Computed values

DFT (PBE) run on SnCd₃Se₂Te₂ [P4mm], -0.8% uniaxial strain parallel to [110] finished: density of electronic states g(E) within roughly 0.2 eV on either side of the Fermi level = 0.255 states/eV per atom